MnPdS2 in R-3m / GGA-PBEsol (remark: doubtful: it relaxed to a cell whose proportions differ from the given one's by over 8%) / enthalpy of formation -0.50 eV/atom
HfCrP in No. 189 / r²SCAN / enthalpy of formation -0.89 eV/atom
ZrTiO4 in Pmma / GGA-PBEsol / enthalpy of formation -3.22 eV/atom [expt.: ZrTiO4 (Pbcn): formation enthalpy -2024.1 kJ/mol (298 K)]
Hf₂PdCu₂ in No. 127 / OFR2 (remark: doubtful: it includes the strain energy of another functional's geometry) / enthalpy of formation -0.33 eV/atom
Ti₂Ni₅Pd in No. 139 / MACE-MPA-0 (machine-learned potential) / enthalpy of formation -0.45 eV/atom
TiWN2 in P3m1 / HSE (remark: doubtful: it includes the strain energy of another functional's geometry) / enthalpy of formation -0.67 eV/atom
LaFeCN in No. 129 / r2SCAN+rVV10 / enthalpy of formation -0.57 eV/atom
VGe₂ in No. 180 / r2SCAN+rVV10 / enthalpy of formation -0.17 eV/atom